Calculated properties

| crystal | space group | system | method | remark | result |
|---|---|---|---|---|---|
| atomic oxygen overlayer on the rhodium (100) surface | - | surface cell area 1.16 nm² | RPBE//rev-vdW-DF2 | the surface itself rearranges; may be far too high, as forms that rebuild the surface were set aside | average formation energy per adsorbed species at 13.8 per square nanometre, relative to O2 in the gas phase -1.03 eV; average formation energy per adsorbed species at 16.3 per square nanometre, relative to O2 in the gas phase -0.86 eV; average formation energy per adsorbed species at 17.2 per square nanometre, relative to O2 in the gas phase -0.74 eV |
| gaseous Nb(NtBu)F2 | - | name: (tert-butylimido)difluoroniobium | binary-encounter-Bethe (BEB) theory on G0W0 levels//ωB97X-D3(BJ) | not checked against measurements | total electron-impact ionization cross section at 10 eV 0.214 Å²; total electron-impact ionization cross section at 12 eV 0.816 Å²; total electron-impact ionization cross section at 15 eV 2.47 Å²; total electron-impact ionization cross section at 20 eV 6.89 Å²; total electron-impact ionization cross section at 30 eV 13.3 Å²; total electron-impact ionization cross section at 50 eV 18.9 Å² |
| gaseous Ti(NCO)4 | - | name: tetrakis(isocyanato)titanium | G0W0@ωB97X-D3(BJ)//ωB97X-D3(BJ) | not checked against measurements | vertical ionization energy from occupied level 1 (counted from the HOMO, degenerate levels as one) 11.2 eV; vertical ionization energy from occupied level 2 (counted from the HOMO, degenerate levels as one) 12.0 eV; vertical ionization energy from occupied level 3 (counted from the HOMO, degenerate levels as one) 12.4 eV; vertical ionization energy from occupied level 4 (counted from the HOMO, degenerate levels as one) 16.3 eV; vertical ionization energy from occupied level 5 (counted from the HOMO, degenerate levels as one) 16.7 eV; vertical ionization energy from occupied level 6 (counted from the HOMO, degenerate levels as one) 17.2 eV |
| amorphous In-Ga-O with In:Ga = 2:1 | - | O atom (bonded to 4 In; 3.77 Å from the defect) (the higher in coupling of 2 such) at an O vacancy with one H 4.3 Å away (charge -1; as H on metal; the missing O was bonded to 2 In and 1 Ga; the metals nearest to the vacant site are In at 1.8 Å, In at 2.0 Å, In at 2.2 Å, In at 2.3 Å and In at 3.8 Å) | LAK on r2SCAN geometries | such values missed their lab check; a learned potential made the glass; it may ionize in a larger cell; metals trap two of the electrons, and in HSE06 such forms are almost never as stable as charge +1 | ¹⁷O quadrupole coupling C_Q (eQV_zz/h) 1.50 MHz |
| Ga_Hf point defect close to the interface of amorphous HfO2 on amorphous InGaZn4O7 | - | at a depth of 1.0 Å in amorphous HfO2 from interface 1, 7-fold coordinated by O | TASK | one site in one model; one charge is only metastable; the glass itself may hold the carrier; the same calculation in HSE06 missed its lab check | E(0/-1) − EV, with EV of amorphous InGaZn4O7 -0.19 eV |
| amorphous mixed oxide of indium, gallium and zinc in the atomic proportions 1:2:1 | - | O atom (bonded to 3 Ga; 2.73 Å from the defect) at an O vacancy holding two H (charge +2; as one H on metal and a hydroxyl; the missing O was bonded to 2 Ga and 1 Zn; nearest metals Ga at 1.6 Å, Zn at 2.7 Å, Ga at 2.8 Å, Ga at 2.8 Å and Ga at 3.1 Å) | LAK on r2SCAN geometries | such values missed their lab check; a learned potential made the glass | ¹⁷O quadrupole coupling C_Q (eQV_zz/h) 5.47 MHz |
| individual Hf atom on the (100) surface of Mo | - | - | DFT (PBEsol) | the same calculation in r2SCAN+rVV10 missed its lab check on metal adatoms; probably depends on the cell's size | Eb of the adatom relative to the free atom (negative = bound) -7.662 eV |
| Si3N4 | P31c | α-Si3N4-type structure, in tension along [2-1-10], other stresses relaxed | RPBE | - | true stress in tension at 15% strain 41.8 GPa; true stress in tension at 17.5% strain 45.0 GPa; true stress in tension at 17.8% strain 45.0 GPa; true stress in tension at 18.1% strain 45.0 GPa; true stress in tension at 18.4% strain 43.5 GPa; true stress in tension at 20% strain 23.8 GPa |